In3Hg2 (space group I4/mmm) by DFT (r2SCAN) => formation energy from the elements 0.02 eV atom⁻¹
Y7O6F9 (space group P2/c), no spin by DFT (r2SCAN) => formation energy from the elements -4.26 eV atom⁻¹